FeCoGeSi (space group No. 4) | r2SCAN meta-GGA | worst-axis ρ0λ 39.1 ×10⁻¹⁶ Ω m² | degree of transport spin polarisation 55 %
CaLaY2Bi4 (space group P2/m) | r2SCAN+rVV10 | density of states at the Fermi level with spin-orbit coupling 0.34 per eV per atom
SrLaSi₃ (space group No. 63) | r2SCAN meta-GGA | closest Si–Si contact distance 2.32 Å | Sr–Si nearest-neighbor distance 3.19 Å | La–Si nearest-neighbor distance 3.27 Å
NbVMn₂ (space group No. 51) | r2SCAN meta-GGA | optical dielectric constant (real part, 633 nm) 5.2 | dielectric loss factor ε″ at 633 nm wavelength 20
La₂HfN₂S₂ (space group No. 139) | r2SCAN meta-GGA | electron effective mass 0.47 m₀
ordered HfGe₀.₅Si₀.₅ (space group No. 11) | r2SCAN meta-GGA | average Bader volume of Hf 14.8 Å3 | average Bader volume of Ge 20.9 Å3 | average Bader volume of Si 19.6 Å3
Li₃SrVN₃ (space group No. 148) | r2SCAN meta-GGA | V 3d PDOS per atom integrated over occupied states 3.4 | occupied V 3d band center relative to the valence band maximum -2.01 eV | N 2p PDOS per atom integrated over occupied states 4.5 | occupied N 2p band center relative to the valence band maximum -1.86 eV
Ti3SbTe3 (space group P63/m) | r2SCAN+rVV10 | E_form -0.78 eV per atom
La₂MgSn (space group No. 225) | r2SCAN meta-GGA | optical dielectric constant (real part, 633 nm) 0.90 | dielectric loss factor ε″ at 633 nm wavelength 20
VPd₆Cu₅ (space group No. 65) | r2SCAN meta-GGA | Vzz at the V nucleus -1.19 ×10²¹ V/m² | quadrupole asymmetry parameter for vanadium 0.70 | unsigned quadrupole coupling constant (QCC) of V 1.50 MHz | frequency of the uppermost V NQR line 0.304 MHz
CrVO4-type thallium(III) phosphate | r2SCAN meta-GGA | B/G ratio 2.05 | longitudinal sound velocity vL 4.42 km/s | S-wave velocity VS 2.40 km/s | vm 2.68 km/s | θ_Debye 338 K | minimum lattice thermal conductivity κ_min 0.92 W m⁻¹ K⁻¹
CuAu3Zn4 (space group R-3m) | r2SCAN meta-GGA | worst-axis ρ0λ 9.77 ×10⁻¹⁶ Ω m²
antiperovskite Mn₃SnN | r2SCAN meta-GGA | density of states at the Fermi level with spin-orbit coupling 0.33 per eV per atom
Gd₅As₂O₁₀I (space group No. 12) | r2SCAN meta-GGA | Gd 5d PDOS per atom integrated over occupied states 1.2 | occupied Gd 5d band center relative to the valence band maximum -3.23 eV | Gd 4f PDOS per atom integrated over occupied states 7.1 | occupied Gd 4f band center relative to the valence band maximum -3.32 eV | As 4s PDOS per atom integrated over occupied states 1.3 | occupied As 4s band center relative to the valence band maximum -7.15 eV
NaAsI₃ (space group No. 12) | r2SCAN+rVV10 | average Bader volume of Na 10.1 Å3 | average Bader volume of As 24.6 Å3 | average Bader volume of I 51.2 Å3
Li₃CrH₂O₂ (space group No. 65) | r2SCAN meta-GGA | c-axis hole mass mh,c 2.0 m₀ | hole effective mass along the a axis 3.8 m₀
BiMgO₂F (space group No. 99) | r2SCAN shifted to the HSE06 gap | energy at which direct absorption first reaches 1 per micrometre 3.98 eV | calculated E_onset − Eg 0.55 eV | energy at which direct absorption first reaches 10 per micrometre 4.74 eV | linear absorption coefficient (direct transitions, 589 nm) 0.00 per μm | ideal solar cell efficiency for a 0.5 μm thick absorber with direct absorption only 0.0 %
RbPmTe₂ (space group No. 166) | r2SCAN+rVV10 shifted to the HSE06 gap (remark: 4f levels left out) | calculated E_onset − Eg 0.83 eV | energy at which direct absorption first reaches 10 per micrometre 2.83 eV | linear absorption coefficient (direct transitions, 589 nm) 0.00 per μm | ideal solar cell efficiency for a 0.5 μm thick absorber with direct absorption only 5.3 %
Na2VBr4 (space group Cmmm) | r2SCAN+U+rVV10 | formation energy relative to the convex hull 18 meV atom⁻¹ | mass density 3.61 g cm⁻³
MgRhZn (space group No. 38) | r2SCAN meta-GGA | V/N 14.6 Å³ per atom
Fe₂Co₃ (space group No. 166) | r2SCAN meta-GGA | Fe–Co nearest-neighbor distance 2.43 Å
huntite-type lanthanum scandium borate | r2SCAN meta-GGA | non-SOC r2SCAN band gap 4.50 eV
TlHgPuBr₆ (space group No. 163) | r2SCAN+U | net magnetization 0.56 μB per atom
Ba₂Sr₃LaTe₆ (space group No. 12) | r2SCAN+rVV10 | compression modulus 38 GPa
SrLaPd₂P₂ (space group No. 194) | r2SCAN meta-GGA | modulus of rigidity (G) 42.1 GPa | Young modulus 109 GPa | Poisson's ratio σ 0.30 | mass density 6.42 g cm⁻³ | bulk modulus of elasticity 88.9 GPa | universal anisotropy index A^U 0.27
Y2MgPd4Ga3 (space group P-4m2) | r2SCAN meta-GGA | imaginary part of the interband dielectric function at 0.5 eV 99 | imaginary part of the interband dielectric function at 0.75 eV 48 | imaginary part of the interband dielectric function at 1 eV 32 | imaginary part of the interband dielectric function at 1.25 eV 24 | imaginary part of the interband dielectric function at 1.5 eV 16 | imaginary part of the interband dielectric function at 2 eV 9.3
PuSe2Br2 (space group P-1) | HSE06 hybrid DFT | calculated band gap 0.89 eV
NaPaNpSe₄ (space group No. 74) | r2SCAN+rVV10 | average Bader volume of Na 10.9 Å3 | average Bader volume of Pa 21.8 Å3 | average Bader volume of Np 22.3 Å3 | average Bader volume of Se 41.1 Å3
Cr₂Fe₃Rh₄ (space group No. 12) | r2SCAN meta-GGA | E_form -0.04 eV per atom
dilithium naphthalenedicarboxylate (space group No. 14) | r2SCAN+rVV10 | average Bader volume of Li 3.2 Å3 | average Bader volume of H 5.6 Å3 | average Bader volume of C 9.4 Å3 | average Bader volume of O 17.6 Å3
K₆Fe₂O₅ (space group No. 8) | r2SCAN+U | net magnetization 0.00 μB per atom
Sr₂PtAu₃Zn₄ (space group No. 115) | r2SCAN meta-GGA | DOS at EF 0.41 per eV per atom